DFT results

When CaMgInZn3 [I4/mmm] is calculated with DFT-r2SCAN (remark: doubtful: the cell and its end members may not have kept one structure), the energy relative to the composition-weighted average of CaMg2Zn3 and CaIn2Zn3 in their P4/mmm forms is -7.348 meV atom⁻¹.